First-principles data

Task: estimate the B1WC result for monoclinic strontium arsenide (Sr3As2) (C2/m).
Answer: theoretical max. energy gap near E_F 0.828 eV and theoretical HOMO-LUMO gap 0.828 eV

Q: What does DFT (r2SCAN) give for tetragonal HfTiB4 (I-4m2)?
A: The theoretical energy band gap is 0.00 eV.

Task: estimate the DFT (PBEsol) result for monoclinic Cs2Cd2OSe2 (C2/m).
Answer: conduction-band effective mass 0.21 m_e

Q: What does hybrid DFT (HSE06) give for tetragonal RhGa4Al (I4/mcm)?
A: The bulk modulus K is 100 GPa.

Q: What does hybrid DFT (HSE06) give for substitutional Cs on the Rb site (Cs(Rb)) in tetragonal RbAgC2 (P4/mmm) (1-in-8 replacement) (remark: doubtful: it includes the strain energy of another functional's geometry)?
A: The substitution energy E_sub is 0.02 eV.

Q: What does DD-r2SCANH give for a neutral N interstitial (N(i)) in monoclinic ScIn4N5 (Cm) (30 atoms/cell) (remark: doubtful)?
A: The theoretical max. energy gap near E_F is 0.881 eV.

Task: estimate the DFT (r2SCAN) result for orthorhombic PbCd7S8 (Amm2).
Answer: lattice parameter a 8.453 Å, b-axis length 8.436 Å and cell length c 11.90 Å

Task: estimate the DFT (LDA) result for a (100)-oriented orthorhombic BaCoSi2 surface (Pmmn) (d_slab = 5.8 Å).
Answer: average DOS within approximately ±0.2 eV of the Fermi level 0.791 states/eV per atom